* MoTeS4 (space group P2/m), +2% biaxial strain in the (100) plane: HSEsol theoretical electronic band gap 0.0 eV
* ZrHf$_{3}$CN$_{3}$ (space group Pm-3m), (110)-plane biaxial strain: +0.8%: DFT-PBEsol average volume per atom 12 Å^3/atom
* Ba$_{2}$Zn$_{2}$SiGa (space group P-6m2): DFT-PBEsol average volume per atom 27 Å^3/atom
* double perovskite NbLa$_{2}$LiO$_{6}$: MACE-MPA-0 (machine-learned potential) shear modulus (VRH average) 48.85 GPa, isotropic Young's modulus in the Voigt–Reuss–Hill (VRH) scheme 125.6 GPa, Poisson's ratio (Voigt–Reuss–Hill average) 0.285, polycrystalline longitudinal sound velocity 5.240 km/s, speed of sound (shear waves, polycrystal) 2.872 km/s, Θ$_{D}$ (elastic) 402.6 K
* VO2At (space group Cmcm): HSE06+D3(BJ) largest single-site spin moment (m$_{max}$) 0.860 μ_B
* Ga3Al2N4P (space group Cm): DFT-PBEsol (remark: without LO-TO splitting) highest Γ-point phonon frequency 677 cm-1
* Pb3SnS4 (space group C2/m): BEEF-vdW average volume per atom 27 Å^3/atom
* Mg-Cu-Bi compound Mg$_{2}$Cu$_{3}$Bi (space group R-3m): MACE-MPA-0 (machine-learned potential) average volume per atom 19 Å^3/atom